DFT results

With r²SCAN, we obtain for NiSbAs (space group Pbca, orthorhombic) a D_calc of 7.69 g/cm³, an energy relative to competing phases of 10 meV per atom, a cohesive energy of the solid of 3.58 eV/atom and a DOS at the Fermi level of 0.21 per eV per atom. With r2SCAN+rVV10, we obtain for PtSe (space group R-3m) a D_calc of 11.58 g/cm³, an energy relative to competing phases of 65 meV per atom, a cohesive energy of the solid of 4.73 eV/atom and a DOS at the Fermi level of 0.51 per eV per atom. Calculations on KCuZrTe3 (space group Cmcm, orthorhombic) with r2SCAN+rVV10 yield a D_calc of 5.53 g/cm³, an energy relative to competing phases of -31 meV per atom and a cohesive energy of the solid of 4.04 eV/atom. With r2SCAN+rVV10, we obtain for CaBe2Sb2 (space group P-3m1, trigonal) a D_calc of 4.57 g/cm³, an energy relative to competing phases of 43 meV per atom and a cohesive energy of the solid of 3.51 eV/atom. Calculations on TlLaS2 (space group R-3m, rhombohedral) with r2SCAN+rVV10 yield a D_calc of 5.86 g/cm³, an energy relative to competing phases of 8 meV per atom and a cohesive energy of the solid of 4.92 eV/atom. With r²SCAN, we obtain for B2SeS (space group P3m1) a D_calc of 3.47 g/cm³, an energy relative to competing phases of 43 meV per atom and a cohesive energy of the solid of 4.76 eV/atom. Calculations on NdPtSn (space group Pnma, orthorhombic) with r²SCAN yield a D_calc of 10.93 g/cm³, an energy relative to competing phases of -118 meV per atom and a DOS at the Fermi level of 0.50 per eV per atom. Calculations on La2Pt2Cd (space group P4/mbm, tetragonal) with GGA-PBE yield a D_calc of 10.34 g/cm³, an energy relative to competing phases of -7 meV per atom, a cohesive energy of the solid of 5.05 eV/atom and a DOS at the Fermi level of 0.73 per eV per atom. Calculations on NaSi (space group C2/c) with r²SCAN yield a D_calc of 1.79 g/cm³, an energy relative to competing phases of -62 meV per atom and a cohesive energy of the solid of 2.94 eV/atom. Calculations on NaCl-type cesium bromide with r²SCAN yield a D_calc of 3.61 g/cm³, an energy relative to competing phases of 6 meV per atom and a cohesive energy of the solid of 3.03 eV/atom. Experiment gives CsBr (Pm-3m) a density of 4.43 g/cm³ (initial density of shock specimen) and a cohesive energy of 591 kJ/mol (heats of formation). With r²SCAN, we obtain for PdIn2 (space group Fm-3m, cubic) a D_calc of 8.53 g/cm³, an energy relative to competing phases of 8 meV per atom, a cohesive energy of the solid of 3.44 eV/atom and a DOS at the Fermi level of 0.37 per eV per atom. Calculations on ThNiSn (space group Pnma, orthorhombic) with r²SCAN yield a D_calc of 10.35 g/cm³, an energy relative to competing phases of 145 meV per atom, a cohesive energy of the solid of 5.21 eV/atom and a DOS at the Fermi level of 0.36 per eV per atom. Calculations on SrInS2F (space group Pmmn) with r2SCAN+rVV10 yield a D_calc of 4.36 g/cm³ and a cohesive energy of the solid of 4.42 eV/atom. With GGA-PBE, we obtain for RhBi2 (space group Fm-3m) a D_calc of 11.32 g/cm³, an energy relative to competing phases of 41 meV per atom, a cohesive energy of the solid of 3.74 eV/atom and a DOS at the Fermi level of 0.64 per eV per atom. When RhBi2 (arsenopyrite, P21/c) is measured, the density is 11.79 g/cm³ (298 K). With r²SCAN, we obtain for ReAl (space group P4/nmm, tetragonal) a D_calc of 12.58 g/cm³, an energy relative to competing phases of -27 meV per atom, a cohesive energy of the solid of 5.86 eV/atom and a DOS at the Fermi level of 0.15 per eV per atom. With r2SCAN+rVV10, we obtain for Al2TeO6 (space group P42/mnm) a D_calc of 5.36 g/cm³, an energy relative to competing phases of -131 meV per atom and a cohesive energy of the solid of 5.46 eV/atom. Calculations on NaMoO2(PO4) (space group Fddd, orthorhombic) with r²SCAN yield a D_calc of 3.12 g/cm³, an energy relative to competing phases of 29 meV per atom and a cohesive energy of the solid of 5.27 eV/atom. With GGA-PBE, we obtain for CuZnTe2 (space group P3m1, trigonal) a D_calc of 5.60 g/cm³, a cohesive energy of the solid of 2.55 eV/atom and a DOS at the Fermi level of 0.57 per eV per atom. Calculations on 1T-nickel ditelluride (space group P-3m1, trigonal) with r2SCAN+rVV10 yield a D_calc of 7.68 g/cm³, a cohesive energy of the solid of 3.55 eV/atom and a DOS at the Fermi level of 0.52 per eV per atom. In the lab, it shows a density of 7.73 g/cm³ (CdI2 type). Calculations on Cs2Ni3Sn5 (space group R-3m, rhombohedral) with GGA-PBE yield a D_calc of 4.79 g/cm³, an energy relative to competing phases of 57 meV per atom, a cohesive energy of the solid of 3.38 eV/atom and a DOS at the Fermi level of 0.64 per eV per atom. With r2SCAN+rVV10, we obtain for LiCa (space group Pm-3m) a D_calc of 1.22 g/cm³, a cohesive energy of the solid of 1.91 eV/atom and a DOS at the Fermi level of 0.818 per eV per atom. Calculations on B2 neptunium arsenide with r²SCAN yield a D_calc of 11.27 g/cm³, an energy relative to competing phases of 357 meV per atom, a cohesive energy of the solid of 4.64 eV/atom and a DOS at the Fermi level of 0.89 per eV per atom. With r2SCAN+rVV10, we obtain for Nb2CSe2 (space group R-3m, rhombohedral) a D_calc of 6.75 g/cm³, a cohesive energy of the solid of 6.25 eV/atom and a DOS at the Fermi level of 0.20 per eV per atom. Calculations on Ni2CuSb (space group Fm-3m, cubic) with r²SCAN yield a D_calc of 9.67 g/cm³, an energy relative to competing phases of 67 meV per atom, a cohesive energy of the solid of 4.00 eV/atom and a DOS at the Fermi level of 0.47 per eV per atom. Calculations on Ca4GeSbF (space group I4mm, tetragonal) with r²SCAN yield a D_calc of 3.47 g/cm³, an energy relative to competing phases of 45 meV per atom and a cohesive energy of the solid of 3.86 eV/atom. Calculations on MgAs2O6 (space group P-31m, trigonal) with r²SCAN yield a D_calc of 5.00 g/cm³, an energy relative to competing phases of -49 meV per atom and a cohesive energy of the solid of 4.49 eV/atom. Calculations on CoGeTe (space group Pbca, orthorhombic) with r²SCAN yield a D_calc of 8.08 g/cm³, an energy relative to competing phases of 18 meV per atom and a cohesive energy of the solid of 3.75 eV/atom. Calculations on NbGeSb (space group I4/mmm, tetragonal) with GGA-PBE yield a D_calc of 8.13 g/cm³, an energy relative to competing phases of 151 meV per atom, a cohesive energy of the solid of 4.65 eV/atom and a DOS at the Fermi level of 0.63 per eV per atom. With GGA-PBE, we obtain for KAuGe (space group P63/mmc, hexagonal) a D_calc of 5.78 g/cm³, a cohesive energy of the solid of 2.73 eV/atom and a DOS at the Fermi level of 0.74 per eV per atom. Calculations on Hf2PS2 (space group R-3m, rhombohedral) with r²SCAN yield a D_calc of 7.09 g/cm³, an energy relative to competing phases of 37 meV per atom, a cohesive energy of the solid of 6.02 eV/atom and a DOS at the Fermi level of 0.27 per eV per atom. Calculations on ThPt2Ge2 (space group P4/nmm, tetragonal) with r2SCAN+rVV10 yield a D_calc of 13.52 g/cm³, an energy relative to competing phases of -94 meV per atom, a cohesive energy of the solid of 6.35 eV/atom and a DOS at the Fermi level of 0.34 per eV per atom. With r²SCAN, we obtain for Ta3MnIn2 (space group P4mm, tetragonal) a D_calc of 12.33 g/cm³, an energy relative to competing phases of 172 meV per atom, a cohesive energy of the solid of 5.19 eV/atom and a DOS at the Fermi level of 0.77 per eV per atom.